First-principles data

wurtzite magnesium telluride (P63mc), uniaxially strained by -1.5% along [11-20]
functional: DFT-HSE06
mean transverse strain ε_trans: 0.493 %

CaCu2SiSe3Te (Amm2), Cm order with 41% unlike pairs
functional: DFT-PBEsol
volumetric mass density: 4.899 g/cm³
mean nearest-neighbour distance: 2.405 Å
unit-cell parameter a: 8.410 Å
b-axis lattice constant: 8.905 Å
lattice parameter c: 10.13 Å

Hf3PO (Cmcm), on the lattice of Hf3PN
functional: DFT-PBEsol
electronic DOS in a window of about ±0.2 eV centered on the Fermi energy: 0.535 states/eV per atom
Hill-averaged shear modulus GH: 92.72 GPa
Young's modulus (Voigt–Reuss–Hill average): 238.3 GPa
Poisson's ratio νH in the Hill approximation: 0.285
polycrystalline longitudinal elastic wave velocity vl: 4.898 km s⁻¹
transverse sound velocity vt of the polycrystalline aggregate: 2.685 km s⁻¹

ZrZnCu2SSe3 (P1)
functional: PET-MAD-S 1.6 (machine-learned potential)
lowest optical-branch frequency at the BZ center (negative for an imaginary mode): 51.87 cm^-1

IrPt2Cu3 intermetallic (Pmmm)
functional: HSE12s
lowest optical-branch frequency at the BZ center (negative for an imaginary mode): 74.96 cm^-1

MnTiO3 (Pnma)
functional: DFT-r2SCAN
remark: not the ground state
magnetization M: 1.00 μB per atom

palladium selenide (Pd3Se4) (C2/m), uniaxially strained by -0.5% along [100]
functional: DFT-PBEsol
cell volume per atom: 18.9 Å^3/atom

ruthenium germanide (Ru8Ge) (I4/mmm)
functional: OFR2
electronic DOS in a window of about ±0.2 eV centered on the Fermi energy: 0.876 states/eV per atom